Calculated properties

compound, symmetry, case, method, result
ZrWC2, Pmm2, -1% uniaxial strain along [001], DFT-LDA, "near-Fermi-level density of states (DOS, window half-width ≈ 0.2 eV) 0.725 states/eV per atom; avg. Fermi velocity vF 3.101 10⁵ m/s; strain energy 1.234 meV atom⁻¹; σ (uniaxial, tension positive) -4.010 GPa"
Ag-Co-Sn compound AgCo₂Sn, "F-43m, no. 216", -, SCAN, net spin moment 0.89 μ_B/atom